Simulation summary

* trigonal lithium yttrium vanadium oxide LiYV3O8 [No. 156]: PBE+U magnetic moment 0.23 μ_B/atom